Compound; Space group; Case; Functional; Remark; Result; experiment
V2NbGa2; P4/mbm; -; HSE12+SOC; -; density of states within about 0.2 eV of the Fermi level 0.329 states/eV per atom; -
orthorhombic As4HgMgSi2; Ama2, No. 40; -; PBEsol; -; volume 23.9 Å³/atom; -
orthorhombic B2Ni3Pd; Fmm2, No. 42; uniaxial strain ε = -1% along [100]; BEEF-vdW; -; volume 9.7 Å³/atom; -
trigonal Ga2Ge2Te5; P-3m1, No. 164; -; r²SCAN; doubtful: it includes the strain energy of another functional's geometry; formation energy -0.12 eV/atom; -
rhombohedral FeLaO6Ru2; R3, No. 146; biaxial ε_∥ = +2.4%, (0001) plane; OFR2; -; "density of states within about 0.2 eV of the Fermi level 0.962 states/eV per atom; spin polarisation near the Fermi level 2.38 %; largest spin moment on one atom 3.727 μB"; -
orthorhombic CaNiSi3; Cmmm, No. 65; -; PBEsol; without LO-TO splitting; highest zone-center phonon 467 cm-1; -
RbSeO4F; P-1; -; r²SCAN; doubtful: it includes the strain energy of another functional's geometry; formation energy -0.95 eV/atom; -
cubic Ca8Co; Fm-3m, No. 225; uniaxial strain ε = -0.75% along [110]; HSE12s; -; "energy relative to the unstrained cell 0.223 meV/atom; uniaxial stress, positive in tension -0.245 GPa"; -
tetragonal LaNaO6Ti2; P4/mmm, No. 123; uniaxial strain ε = -1.6% along [110]; MACE-MPA-0 (machine-learned potential); -; "energy relative to the unstrained cell 2.416 meV/atom; uniaxial stress, positive in tension -4.038 GPa"; -
rhombohedral CCsN; R3m, No. 160; -; PBEsol; -; formation energy -0.22 eV/atom; CCsN (Pm-3m): formation enthalpy = -121 kJ/mol (298.15 K)
rhombohedral Mo2O3; R-3c, No. 167; -; PBEsol; -; density of states within about 0.2 eV of the Fermi level 0.157 states/eV per atom; -
triclinic Ga3V2; P-1, No. 2; -; r²SCAN; -; volume 14.3 Å³/atom; -
tetragonal As2CoNiY; P4/nmm, No. 129; -; MACE-MPA-0 (machine-learned potential); -; formation energy -0.77 eV/atom; -
tetragonal Cd2Pb2S5Sn; I4mm, No. 107; +1% biaxial (110) strain at constant perpendicular cell length; HSE06; -; calculated band gap 0.73 eV; -
monoclinic Ag2MgSe3SiTe; Cm, No. 8; ordered Cm structure with 50% unlike-atom pairs; PBEsol0; doubtful: it includes the strain energy of another functional's geometry; energy relative to the Cm order with 67% unlike pairs 108.7 meV/atom; -
monoclinic GaSbSe3; Cc, No. 9; -; PBEsol; -; calculated smallest direct gap 0.846 eV; -
monoclinic In4S4Si; Cc, No. 9; -; mBEEF; doubtful; electron effective mass 0.26 m_e; -
rhombohedral CaCo6Mg2Ni3; R-3m, No. 166; -; PBE; -; volume 13.5 Å³/atom; -
tetragonal NPtTi2V; P4/mmm, No. 123; biaxial ε_∥ = -1%, (110) plane; r²SCAN; -; volume 12.9 Å³/atom; -
orthorhombic Al2O5Ti; Pnnm, No. 58; biaxial ε_∥ = +1%, (010) plane; PET-MAD-S 1.6 (machine-learned potential); -; "energy relative to the unstrained cell 2.036 meV/atom; mean in-plane stress, positive in tension 2.779 GPa"; -
tetragonal GeRb2Se4Zn; P4/nbm, No. 125; -; PBEsol; -; formation energy -0.78 eV/atom; -
monoclinic HgPbTe2; C2/m, No. 12; -; PBEsol; -; formation energy -0.18 eV/atom; -
cubic In5O8Sr; F-43m, No. 216; -; MACE-MPA-0 (machine-learned potential); -; bulk modulus 112 GPa; -
rhombohedral Bi2O6PdSr; R3, No. 146; -; HSE06; -; calculated band gap 2.15 eV; -